At the DFT-r2SCAN level, YCu₃O₃ [P2/c, No. 13] shows an E_f of -1.67 eV/atom.

According to r2SCAN+rVV10, DyAlBr6 [P312] has an E_f of -1.66 eV/atom.

According to r2SCAN+rVV10, Ni₃GaAs₃ [Cm, No. 8] has an E_f of -0.28 eV/atom.

At the DFT-r2SCAN level, FeCo₂Si₅ [C2/m, No. 12] (without spin polarization) shows an E_f of -0.23 eV/atom.

According to DFT-r2SCAN, V₈C₇ [I4₁/amd, No. 141] (without spin polarization) has an E_f of -0.61 eV/atom.

At the DFT-r2SCAN level, B2 RhZn shows an E_f of -0.44 eV/atom.

According to DFT-r2SCAN, Ag3Al [Pmma] (no spin) has an E_f of -0.02 eV/atom.

At the r2SCAN+rVV10 level, BiCu(CO3)2 [P212121] shows an E_f of -1.26 eV/atom.

At the r2SCAN+rVV10 level, GaNbSbO₅ [C2/c, No. 15] shows an E_f of -2.22 eV/atom.

According to DFT-r2SCAN, TiGaSn [Cmmm, No. 65] has an E_f of -0.26 eV/atom.

At the DFT-r2SCAN level, Zr₂Mn₅Sn₃ [P4mm, No. 99] shows an E_f of -0.27 eV/atom.

According to DFT-r2SCAN, potassium monoxide (K₂O) [P6̄2m, No. 189] has an E_f of -1.12 eV/atom. As measured, K2O (cubic, Fm-3m) has a formation enthalpy of -363.2 kJ/mol, or -1.255 eV/atom (298.15 K).

According to DFT-r2SCAN, Cu₅GaO₄ [P3̄m1, No. 164] (without spin polarization) has an E_f of -0.83 eV/atom.

According to DFT-r2SCAN, CoTe [P63/mmc] has an E_f of -0.04 eV/atom. As measured, it has a formation enthalpy of -39 kJ/mol (298 K).

At the r2SCAN+U level, MgMnScO₄ [P4₁22, No. 91] shows an E_f of -2.96 eV/atom.

According to r2SCAN+rVV10, K₁₂BiInSn₄O₁₈ [Cm, No. 8] has an E_f of -1.74 eV/atom.